## 3C-SiC, substitutional Pb on the Si site, charge state q = 0
r2SCAN + T-matrix and Boltzmann transport results
remark: this method missed its lab check
defect density required to reduce the lattice thermal conductivity by 10% at 300 K: 1.7e+18 cm^-3
defect density required to reduce the lattice thermal conductivity by 50% at 300 K: 4.1e+19 cm^-3

## cubic B1 N1 (F-43m), substitutional Be on the B site, -1 charge state, excluding phonon scattering by free carriers
r2SCAN + T-matrix and Boltzmann transport results
remark: this method missed its lab check on dopants that give free carriers; the defect's scattering is probably a little low
defect density required to reduce the lattice thermal conductivity by 10% at 300 K: 6.8e+19 cm^-3

## zincblende GeSi, substitutional Ta on the Si site, ordered structure, charge state +1, off-center Ta resembling an interstitial–vacancy pair, free-carrier scattering neglected
HSE06 (partly with r2SCAN force constants) + T-matrix and Boltzmann transport results
remark: the same calculation in r2SCAN missed its lab check on dopants that give free carriers; from a small supercell, whose images affect the defect strongly; the real, disordered material conducts heat much less well
defect density required to reduce the lattice thermal conductivity by 10% at 300 K: 1e+18 cm^-3
defect density required to reduce the lattice thermal conductivity by 50% at 300 K: 1.5e+19 cm^-3

## Ge, interstitial Ni, charge state q = 0
PBEsol (partly with r2SCAN force constants) + T-matrix and Boltzmann transport results
remark: the same calculation in r2SCAN missed its lab check; the host's gap nearly or wholly closes in this functional; rough, as an atom is too loosely held to be harmonic; sensitive to a small gap between the defect's levels
defect density required to reduce the lattice thermal conductivity by 10% at 300 K: 1.8e+19 cm^-3
defect density required to reduce the lattice thermal conductivity by 50% at 300 K: 3.9e+20 cm^-3

## rutile SnO2 (P4_2/mnm), substitutional In on the Sn site, q = -1, without phonon-carrier scattering, orientational average
HSE06 (partly with r2SCAN force constants) + T-matrix and Boltzmann transport results
remark: the same calculation in r2SCAN missed its lab check on dopants that give free carriers; the defect's scattering is probably a little low
defect density required to reduce the lattice thermal conductivity by 10% at 300 K: 1.8e+20 cm^-3

## Al1 As1, substitutional Ti on the Al site, +1 charge state, excluding phonon scattering by free carriers
HSE06 (partly with r2SCAN force constants) + T-matrix and Boltzmann transport results
remark: the same calculation in r2SCAN missed its lab check on dopants that give free carriers; the defect's scattering is probably a little low
defect density required to reduce the lattice thermal conductivity by 10% at 300 K: 5.5e+18 cm^-3
defect density required to reduce the lattice thermal conductivity by 50% at 300 K: 7.2e+19 cm^-3

## MgO (Fm-3m), interstitial Zn, charge +2, no free-carrier scattering
r2SCAN + T-matrix and Boltzmann transport results
remark: this method missed its lab check on dopants that give free carriers; the defect's scattering is probably a little low
defect density required to reduce the lattice thermal conductivity by 10% at 300 K: 1.1e+19 cm^-3
defect density required to reduce the lattice thermal conductivity by 50% at 300 K: 1.6e+20 cm^-3

## rhombohedral Ga1 In1 O4 Zn1 (R3m), substitutional Sc on the In site, ordered supercell, charge state 0, isotropic average
r2SCAN + T-matrix and Boltzmann transport results
remark: this method missed its lab check; the real, disordered material conducts heat much less well
defect density required to reduce the lattice thermal conductivity by 10% at 300 K: 2.3e+20 cm^-3

## Al1 N1, substitutional Sn on the Al site, q = +1, without phonon-carrier scattering, orientational average
HSE06 (partly with r2SCAN force constants) + T-matrix and Boltzmann transport results
remark: the same calculation in r2SCAN missed its lab check on dopants that give free carriers; the defect's scattering is probably a little low
defect density required to reduce the lattice thermal conductivity by 10% at 300 K: 2.7e+18 cm^-3
defect density required to reduce the lattice thermal conductivity by 50% at 300 K: 5.6e+19 cm^-3

## wurtzite ZnO (P63mc), Cd on Zn's site, neutral, averaged over directions
r2SCAN + T-matrix and Boltzmann transport results
remark: this method missed its lab check
defect density required to reduce the lattice thermal conductivity by 10% at 300 K: 1.6e+19 cm^-3
defect density required to reduce the lattice thermal conductivity by 50% at 300 K: 3.8e+20 cm^-3

## diamond (C), interstitial Cl, +1 charge state, excluding phonon scattering by free carriers
HSE06 (partly with r2SCAN force constants) + T-matrix and Boltzmann transport results
remark: the same calculation in r2SCAN missed its lab check on dopants that give free carriers; from a small supercell, whose images affect the defect strongly
defect density required to reduce the lattice thermal conductivity by 10% at 300 K: 1.3e+18 cm^-3
defect density required to reduce the lattice thermal conductivity by 50% at 300 K: 1.7e+19 cm^-3

## Ga1 N1, substitutional Hg on the Ga site, q = -1, without phonon-carrier scattering, orientational average
PBEsol (partly with r2SCAN force constants) + T-matrix and Boltzmann transport results
remark: the same calculation in r2SCAN missed its lab check on dopants that give free carriers; the defect's scattering is probably a little low; from a small supercell, whose images affect the defect strongly
defect density required to reduce the lattice thermal conductivity by 10% at 300 K: 2.1e+18 cm^-3
defect density required to reduce the lattice thermal conductivity by 50% at 300 K: 5.5e+19 cm^-3

## zincblende BAs, substitutional F on the As site, neutral, F relaxed off-center
HSE06 (partly with r2SCAN force constants) + T-matrix and Boltzmann transport results
remark: the same calculation in r2SCAN missed its lab check; from a small supercell, whose images affect the defect strongly
defect density required to reduce the lattice thermal conductivity by 10% at 300 K: 2.7e+17 cm^-3
defect density required to reduce the lattice thermal conductivity by 50% at 300 K: 2.7e+18 cm^-3

## α-Al2O3 (R-3c), substitutional Si on the Al site, q = +1, without phonon-carrier scattering, orientational average
HSE06 (partly with r2SCAN force constants) + T-matrix and Boltzmann transport results
remark: the same calculation in r2SCAN missed its lab check on dopants that give free carriers; the defect's scattering is probably a little low
defect density required to reduce the lattice thermal conductivity by 10% at 300 K: 3.4e+20 cm^-3

## In1 P1, substitutional Sn on the In site, +1 charge state, excluding phonon scattering by free carriers
PBEsol (partly with r2SCAN force constants) + T-matrix and Boltzmann transport results
remark: the same calculation in r2SCAN missed its lab check on dopants that give free carriers; the defect's scattering is probably a little low
defect density required to reduce the lattice thermal conductivity by 10% at 300 K: 4.8e+19 cm^-3
defect density required to reduce the lattice thermal conductivity by 50% at 300 K: 8.7e+20 cm^-3

## c-In2O3, substitutional F on the O site, +1 charge state, excluding phonon scattering by free carriers
HSE06 (partly with r2SCAN force constants) + T-matrix and Boltzmann transport results
remark: the same calculation in r2SCAN missed its lab check on dopants that give free carriers; the defect's scattering is probably a little low; the change in the bonds probably reaches beyond the atoms calculated
defect density required to reduce the lattice thermal conductivity by 10% at 300 K: 4.5e+20 cm^-3

## β-Ga2O3, oxygen vacancies, threefold-coordinated O site with two octahedral Ga neighbors, charge state +2, free-carrier scattering neglected, directionally averaged
r2SCAN + T-matrix and Boltzmann transport results
remark: this method missed its lab check on dopants that give free carriers; the defect's scattering is probably a little low; a lower structure may have been missed; this charge state may not be the stable one
defect density required to reduce the lattice thermal conductivity by 10% at 300 K: 1.8e+19 cm^-3
defect density required to reduce the lattice thermal conductivity by 50% at 300 K: 2.9e+20 cm^-3

## Ga1 Sb1, substitutional Mg on the Ga site, -1 charge state, excluding phonon scattering by free carriers
r2SCAN + T-matrix and Boltzmann transport results
remark: this method missed its lab check on dopants that give free carriers; the defect's scattering is probably a little low
defect density required to reduce the lattice thermal conductivity by 10% at 300 K: 1.3e+19 cm^-3
defect density required to reduce the lattice thermal conductivity by 50% at 300 K: 2e+20 cm^-3

## monoclinic HfO2, substitutional Ta on the Hf site, q = +1, without phonon-carrier scattering, orientational average
r2SCAN + T-matrix and Boltzmann transport results
remark: this method missed its lab check on dopants that give free carriers; the defect's scattering is probably a little low; the change in the bonds probably reaches beyond the atoms calculated; the host's anharmonic force constants fit less well than usual
defect density required to reduce the lattice thermal conductivity by 10% at 300 K: 6.2e+20 cm^-3

## Ga1 P1, substitutional La on the Ga site, charge state q = 0
PBEsol (partly with r2SCAN force constants) + T-matrix and Boltzmann transport results
remark: the same calculation in r2SCAN missed its lab check; from a small supercell, whose images affect the defect strongly; rough, as an atom is too loosely held to be harmonic
defect density required to reduce the lattice thermal conductivity by 10% at 300 K: 1.7e+18 cm^-3
defect density required to reduce the lattice thermal conductivity by 50% at 300 K: 2.3e+19 cm^-3

## Si, interstitial As, +1 charge state, excluding phonon scattering by free carriers
r2SCAN + T-matrix and Boltzmann transport results
remark: this method missed its lab check on dopants that give free carriers
defect density required to reduce the lattice thermal conductivity by 10% at 300 K: 2e+18 cm^-3
defect density required to reduce the lattice thermal conductivity by 50% at 300 K: 3.9e+19 cm^-3

## Al1 Sb1, substitutional Mg on the Al site, -1 charge state, excluding phonon scattering by free carriers
PBEsol (partly with r2SCAN force constants) + T-matrix and Boltzmann transport results
remark: the same calculation in r2SCAN missed its lab check on dopants that give free carriers; the defect's scattering is probably a little low
defect density required to reduce the lattice thermal conductivity by 10% at 300 K: 1.4e+19 cm^-3
defect density required to reduce the lattice thermal conductivity by 50% at 300 K: 2.3e+20 cm^-3

## rutile GeO2 (P42/mnm), N on O's site, neutral, 1 unpaired electron, averaged over directions
PBEsol (partly with r2SCAN force constants) + T-matrix and Boltzmann transport results
remark: the same calculation in r2SCAN missed its lab check; leaves out scattering by the defect's spin or reorientation
defect density required to reduce the lattice thermal conductivity by 10% at 300 K: 3.4e+20 cm^-3

## zincblende BP, substitutional Cl on the P site, +2 charge state, excluding phonon scattering by free carriers
r2SCAN + T-matrix and Boltzmann transport results
remark: this method missed its lab check on dopants that give free carriers
defect density required to reduce the lattice thermal conductivity by 10% at 300 K: 1.8e+18 cm^-3
defect density required to reduce the lattice thermal conductivity by 50% at 300 K: 4.2e+19 cm^-3

## As1 Ga1, substitutional Pb on the Ga site, +1 charge state, excluding phonon scattering by free carriers
r2SCAN + T-matrix and Boltzmann transport results
remark: this method missed its lab check on dopants that give free carriers; the defect's scattering is probably a little low
defect density required to reduce the lattice thermal conductivity by 10% at 300 K: 5.9e+18 cm^-3
defect density required to reduce the lattice thermal conductivity by 50% at 300 K: 1.5e+20 cm^-3

## zincblende AlP, substitutional N on the P site, charge state q = 0
r2SCAN + T-matrix and Boltzmann transport results
remark: this method missed its lab check
defect density required to reduce the lattice thermal conductivity by 10% at 300 K: 1.6e+19 cm^-3
defect density required to reduce the lattice thermal conductivity by 50% at 300 K: 3e+20 cm^-3

## β-Si3N4 (P63/m), P on N's site, 6h N site, neutral, P relaxed off the site, averaged over directions
PBEsol (partly with r2SCAN force constants) + T-matrix and Boltzmann transport results
remark: the same calculation in r2SCAN missed its lab check; may not be converged in the phonon mesh; this method makes the pure crystal's conductivity far too high; a defect's relative effect may be much too large
defect density required to reduce the lattice thermal conductivity by 10% at 300 K: 7.4e+18 cm^-3
defect density required to reduce the lattice thermal conductivity by 50% at 300 K: 1.1e+20 cm^-3